{"formula": "delafossite CuCrO2", "case": "(01-12) face", "xc": "r2SCAN+U", "surface formation energy [J m-2]": 1.2}
{"formula": "Y2CH2", "sg": "P-3m1, trigonal", "xc": "r2SCAN+rVV10", "bulk modulus B0 [GPa]": 101}